Simulation summary

Within r2SCAN shifted to the HSE06 gap, SrOsTeO6 (P312) is found to have a refractive index at 589 nm (across c) of 2.29 and a refractive index at 589 nm (along c) of 2.09.